First-principles data

Li2CaBr4 [C2/m, no. 12] by PET-OMat-S (machine-learned potential) => GH 7.63 GPa, Young's modulus E in the Hill approximation 19.73 GPa, ν (Hill average) 0.294, polycrystalline longitudinal elastic wave velocity vl 2.979 km s⁻¹, polycrystalline shear wave velocity 1.611 km s⁻¹, Debye characteristic temperature from elastic data 171.9 K
Ti2Ta2Pt4Al5Cu3 [Fmm2] by PET-OMat-S (machine-learned potential) => GH 50.42 GPa, Young's modulus E in the Hill approximation 136.5 GPa, Γ-point frequency of the computational cell's topmost phonon branch 355.8 cm⁻¹, ν (Hill average) 0.354, polycrystalline longitudinal elastic wave velocity vl 4.550 km s⁻¹, polycrystalline shear wave velocity 2.163 km s⁻¹
Sr2Pd6Sn [C2/m, no. 12] by PET-OMat-S (machine-learned potential) => GH 29.17 GPa, Young's modulus E in the Hill approximation 78.54 GPa, ν (Hill average) 0.346, polycrystalline longitudinal elastic wave velocity vl 3.864 km s⁻¹, polycrystalline shear wave velocity 1.874 km s⁻¹, Debye characteristic temperature from elastic data 228.3 K
LaRh2Zn5 [Immm, no. 71] by PET-MAD-S 1.6 (machine-learned potential) => GH 26.62 GPa, Young's modulus E in the Hill approximation 71.96 GPa, ν (Hill average) 0.352, polycrystalline longitudinal elastic wave velocity vl 3.830 km s⁻¹, polycrystalline shear wave velocity 1.831 km s⁻¹, Debye characteristic temperature from elastic data 235.9 K
Ti4SnC2Se [P-6m2, no. 187] by PET-OMat-S (machine-learned potential) => GH 99.45 GPa, Young's modulus E in the Hill approximation 242.3 GPa, second-order elastic constant C11 264.8 GPa, second-order elastic constant C12 81.64 GPa, second-order elastic constant C13 76.90 GPa, second-order elastic constant C33 289.1 GPa
W4Mo3 [R3m, no. 160] by PET-OMat-S (machine-learned potential) => GH 132.1 GPa, Young's modulus E in the Hill approximation 341.6 GPa, second-order elastic constant C11 445.8 GPa, second-order elastic constant C12 184.0 GPa, second-order elastic constant C13 193.8 GPa, second-order elastic constant C33 437.5 GPa
Al2AsSb [I-42d] by PBEsol => GH 33.62 GPa, Young's modulus E in the Hill approximation 85.44 GPa, second-order elastic constant C11 93.04 GPa, second-order elastic constant C12 46.60 GPa
ReSeTe [F-43m, no. 216] by MACE-MPA-0 (machine-learned potential) => GH 37.10 GPa, Young's modulus E in the Hill approximation 96.46 GPa, second-order elastic constant C11 124.5 GPa, second-order elastic constant C12 58.39 GPa, second-order elastic constant C44 40.06 GPa, ν (Hill average) 0.300
Cs2CuNbS4 [Fddd, no. 70] by PET-OMat-S (machine-learned potential) => GH 7.12 GPa, Young's modulus E in the Hill approximation 18.65 GPa, Γ-point frequency of the computational cell's topmost phonon branch 431.8 cm⁻¹, ν (Hill average) 0.309, polycrystalline longitudinal elastic wave velocity vl 2.700 km s⁻¹, polycrystalline shear wave velocity 1.419 km s⁻¹
PbZnTe2 [R3m, no. 160] by MACE-MPA-0+D3(BJ) (machine-learned potential) => GH 9.74 GPa, Young's modulus E in the Hill approximation 26.00 GPa, second-order elastic constant C11 50.92 GPa, second-order elastic constant C12 21.57 GPa, second-order elastic constant C13 16.69 GPa, second-order elastic constant C33 32.44 GPa
ordered MoBr3.5Cl0.5 [Cm, no. 8] by rVV10 => GH 10.84 GPa, Young's modulus E in the Hill approximation 28.03 GPa, Γ-point frequency of the computational cell's topmost phonon branch 337.6 cm⁻¹, maximum spin magnetic moment on a single atom 0.720 Bohr magnetons, ΔE_mix vs. C2/m MoBr4 and C2/m MoCl4 1.862 meV per atom, ν (Hill average) 0.294
MnCo3Ni4Al8 [I4/mmm] by r²SCAN (remark: doubtful) => GH 90.22 GPa, Young's modulus E in the Hill approximation 229.1 GPa, Γ-point frequency of the computational cell's topmost phonon branch 400.5 cm⁻¹, ΔE_mix vs. P4/mmm MnNiAl2 and P4/mmm CoNiAl2 29.10 meV per atom, ν (Hill average) 0.270, polycrystalline longitudinal elastic wave velocity vl 6.948 km s⁻¹
Co2Pt3NiCuAu [P-1, no. 2] by EAM (force field) => GH 52.73 GPa, Young's modulus E in the Hill approximation 145.7 GPa, Γ-point frequency of the computational cell's topmost phonon branch 268.4 cm⁻¹, ΔE_mix vs. C2/m Co2Pt3NiCu2 and C2/m Co2Pt3NiAu2 -6.987 meV per atom, ν (Hill average) 0.382, polycrystalline longitudinal elastic wave velocity vl 4.121 km s⁻¹
Mo3N2 [R-3c, no. 167] by PET-OMAD-S (machine-learned potential) => GH 127.7 GPa, Young's modulus E in the Hill approximation 335.9 GPa, second-order elastic constant C11 476.0 GPa, second-order elastic constant C12 216.6 GPa, second-order elastic constant C13 223.7 GPa, second-order elastic constant C33 457.1 GPa
CaZn7O8 [P3m1] by MACE-MPA-0 (machine-learned potential) => GH 32.08 GPa, Young's modulus E in the Hill approximation 88.10 GPa, second-order elastic constant C11 161.5 GPa, second-order elastic constant C12 99.67 GPa, second-order elastic constant C13 88.42 GPa, second-order elastic constant C33 164.2 GPa
Sc6As4SeS [C2, no. 5] by PET-OMat-S (machine-learned potential) => GH 54.01 GPa, Young's modulus E in the Hill approximation 133.8 GPa, Γ-point frequency of the computational cell's topmost phonon branch 260.1 cm⁻¹, ΔE_mix vs. C2/c Sc3As2Se and C2/c Sc3As2S 0.550 meV per atom, ν (Hill average) 0.239, polycrystalline longitudinal elastic wave velocity vl 5.811 km s⁻¹
Mn3Fe5 [R-3m] by PET-OMat-S (machine-learned potential) (remark: not the ground state) => GH 66.41 GPa, Young's modulus E in the Hill approximation 110.7 GPa, second-order elastic constant C11 174.4 GPa, second-order elastic constant C12 -22.70 GPa, second-order elastic constant C13 -67.30 GPa, second-order elastic constant C33 214.7 GPa
Zn2ZrGe2 [Cmcm] by PET-OMAD-S (machine-learned potential) => GH 52.71 GPa, Young's modulus E in the Hill approximation 135.9 GPa, ν (Hill average) 0.289, polycrystalline longitudinal elastic wave velocity vl 4.851 km s⁻¹, polycrystalline shear wave velocity 2.641 km s⁻¹, Debye characteristic temperature from elastic data 347.1 K
CdHg2STe2 [Cmc21, no. 36] by Stillinger-Weber (force field) => GH 19.30 GPa, Young's modulus E in the Hill approximation 51.07 GPa, ν (Hill average) 0.323, polycrystalline longitudinal elastic wave velocity vl 3.191 km s⁻¹, polycrystalline shear wave velocity 1.630 km s⁻¹, Debye characteristic temperature from elastic data 174.0 K
K2NiTe2 [C2/m] by PET-OMat-S (machine-learned potential) => GH 9.20 GPa, Young's modulus E in the Hill approximation 24.46 GPa, ν (Hill average) 0.329, polycrystalline longitudinal elastic wave velocity vl 2.972 km s⁻¹, polycrystalline shear wave velocity 1.501 km s⁻¹, Debye characteristic temperature from elastic data 158.0 K
La2Zn7Ag [Amm2, no. 38] by PET-OMat-S (machine-learned potential) => GH 13.96 GPa, Young's modulus E in the Hill approximation 39.06 GPa, Γ-point frequency of the computational cell's topmost phonon branch 207.7 cm⁻¹, ν (Hill average) 0.399, polycrystalline longitudinal elastic wave velocity vl 3.481 km s⁻¹, polycrystalline shear wave velocity 1.425 km s⁻¹
FrRbK2Br2Cl2 [P2/m, no. 10] by PBEsol => GH 7.40 GPa, Young's modulus E in the Hill approximation 19.09 GPa, Γ-point frequency of the computational cell's topmost phonon branch 139.0 cm⁻¹, ΔE_mix vs. P2/m FrRbK2Cl4 and P2/m FrRbK2Br4 4.781 meV per atom, ν (Hill average) 0.289, polycrystalline longitudinal elastic wave velocity vl 2.697 km s⁻¹
Y2RhAl4Ge2 [I4/mmm, no. 139] by SevenNet-0 (machine-learned potential) => GH 21.37 GPa, Young's modulus E in the Hill approximation 59.33 GPa, second-order elastic constant C11 120.5 GPa, second-order elastic constant C12 70.27 GPa, second-order elastic constant C13 71.74 GPa, second-order elastic constant C33 126.2 GPa
V2Rh3 [Immm, no. 71] by PET-MAD-S 1.6 (machine-learned potential) => GH 62.92 GPa, Young's modulus E in the Hill approximation 171.6 GPa, ν (Hill average) 0.364, polycrystalline longitudinal elastic wave velocity vl 5.423 km s⁻¹, polycrystalline shear wave velocity 2.510 km s⁻¹, Debye characteristic temperature from elastic data 352.2 K